{"formula": "CsCaSiTe3", "sg": "P-31m, trigonal", "xc": "r2SCAN+rVV10", "D_calc [g/cm³]": 4.14, "formation energy ΔE_cp relative to the most competing phases [meV/atom]": 1, "atomisation energy per atom [eV/atom]": 3.64}
{"formula": "CaHf4O9", "sg": "P-1, triclinic", "xc": "r²SCAN", "formation energy [eV/atom]": -3.8}